Simulation summary

[r2SCAN] Si at the Σ3(112)[1-10] symmetric tilt GB in fcc Ir, 1.38 solute atoms per nm² (remark: this method missed its lab check): segregation energy from its most stable site in bulk Ir (negative if bound) (most stable site) = -0.50 eV